First-principles data

* SnZnS2, nanosheet: SCAN (remark: doubtful) E_vac − E_CBM 4.28 eV
* InTe (indium monotelluride), nanosheet: RPBE E_vac − E_CBM 4.12 eV
* ScFeCl6, nanosheet, ε_biax = +2% in plane: GGA-PBEsol E_vac − E_CBM 6.64 eV
* ScInSb2Te6, nanosheet: GGA-PBEsol (remark: doubtful) E_vac − E_CBM 4.79 eV
* GeSc2Se4, nanosheet, ε_biax = -1.5% in plane: rev-vdW-DF2 (remark: doubtful) E_vac − E_CBM 5.20 eV
* In2SeS, nanosheet: GGA-PBE (remark: doubtful) E_vac − E_CBM 4.73 eV
* Pb2SSe, nanosheet, uniaxial ε = +1% along the shortest lattice translation: HSEsol (remark: doubtful) E_vac − E_CBM 3.07 eV
* WTe2 (tungsten ditelluride), nanosheet, ε_biax = +1.5% in plane: LDA E_vac − E_CBM 3.96 eV
* W2S3Se, nanosheet: GGA-PBEsol (remark: doubtful) E_vac − E_CBM 3.53 eV
* PbTe (lead telluride), nanosheet: LDA E_vac − E_CBM 3.52 eV
* CdSeMoO6, nanosheet: LDA E_vac − E_CBM 5.47 eV
* SnSb2Se2Te2, nanosheet: RPBE (remark: doubtful) E_vac − E_CBM 4.23 eV
* VBr3, sheet, +0.5% biaxial strain in its plane: HSE E_vac − E_CBM 4.94 eV
* CuZn2I6, nanosheet: r²SCAN E_vac − E_CBM 5.56 eV
* As2Te3 (arsenic telluride), nanosheet, ε_biax = +0.8% in plane: LDA+SOC E_vac − E_CBM 4.54 eV
* Bi2Te2Se, nanosheet, in the unit cell of Bi2Te2S: GGA-PBE (remark: doubtful) E_vac − E_CBM 4.26 eV